DFT results

one niobium atom on an unsupported 1T-TiS2 monolayer with two sulfur vacancies, one on each side, at the closest possible distance
functional: rev-vdW-DF2 on r2SCAN+rVV10 geometries
remark: the same calculation in r2SCAN+rVV10 missed its lab check; includes a lasting relaxation of the sheet; the empty opening is metastable
−ΔE_ads at the most stable site, relative to the free atom: 6.55 eV
relative energy of the permeation transition state (reference: isolated atom): -5.53 eV
energy of the most strongly bound site measured from the adatom state on the pristine sheet: -0.20 eV
energy relative to an adatom on the pristine sheet at the transition state for passing through: 0.81 eV

AlSb (F-43m), in tension along [100], other stresses relaxed
functional: r²SCAN
minimum phonon frequency over q-points commensurate with a small supercell at a tensile strain of 27.5% (excluding acoustic modes at Γ, imaginary given as negative): 1.45 THz

bare WC(0001), ending in W, ordered monolayer of the phosphonic acid C10H6F17O3P (R-PO(OH)2 → RPO3H* + ½ H2, R = 1H,1H,2H,2H-perfluorodecyl), molecular coverage 2.28 nm⁻², 1 per periodic cell
functional: r2SCAN+rVV10 on rev-vdW-DF2 geometries
remark: this kind of calculation missed its lab check; such changes were mostly too negative
Φ_coated − Φ_uncoated: -1.86 eV

step HCOOH* + F* → HCOO* + HF* on Mo(321) with a preadsorbed F coverage of 10.8 nm⁻², 1.11 nm² of surface per periodic cell
functional: RPBE//rev-vdW-DF2
remark: it binds differently on the clean surface
ΔE_a,app (covered − clean), with gas-phase reference states: 2.87 eV

Hf (No. 194), Be_i migration
functional: PBEsol on r2SCAN geometries
remark: not checked against measurements; activation energies built on it missed their lab check
diffusion barrier along [001]: 0.85 eV
migration barrier in all three dimensions: 0.94 eV

amorphous oxide with a metal composition of In:Ga:Zn = 10:1:1, O atom (of a hydroxyl; neighbours In at 2.08 Å (which has 3 O), In at 2.21 Å (6 O), In at 2.43 Å (5 O); H at 1.017 Å; 1.02 Å from the defect) at interstitial H (charge -1; as a hydroxyl; nearest metals In at 2.6 Å, In at 2.6 Å, In at 2.7 Å, In at 2.8 Å and In at 3.1 Å)
functional: LAK ΔSCF on r2SCAN geometries
remark: a learned potential made the glass; it may ionize in a larger cell; metals trap two of the electrons, and in HSE06 such forms are almost never as stable as charge +1; without the cell's charged background, about 0.2 eV higher per unit of positive charge
oxygen 1s core-level binding energy minus its mean value in the film without defects: 1.30 eV

amorphous oxide with a metal composition of In:Ga:Zn = 5:1:6, Zn atom (bonded to 4 O; to 5 O without the defect; 2.68 Å from the defect) at an O vacancy with one H 2.7 Å away (charge -1; as H on metal; the missing O was bonded to 2 In and 2 Zn; the metals nearest to the vacant site are In at 1.7 Å, Zn at 1.9 Å, In at 2.0 Å, Zn at 2.7 Å and Ga at 3.6 Å)
functional: r²SCAN
remark: such values missed their lab check; a learned potential made the glass; it may ionize in a larger cell; metals trap two of the electrons, and in HSE06 such forms are almost never as stable as charge +1
⁶⁷Zn NMR quadrupolar coupling parameter C_Q: -18.7 MHz
electric-field-gradient (EFG) asymmetry η: 0.37

a free-standing (010) film of 6 cation layers cut from non-polar orthorhombic (Pbcn) ZrO2, indexed on a 5.0 × 5.6 × 5.2 Å cell, with 1 H2O taken up on each face per 26 Å² cell
functional: r2SCAN on r2SCAN+rVV10 geometries
remark: not checked against measurements; the Pbcn crystal isn't quite a minimum; it may have no barrier to the lower form; sensitive to the arrangement of H; only metastable
magnitude of the vacuum potential step across the slab: 0.01 eV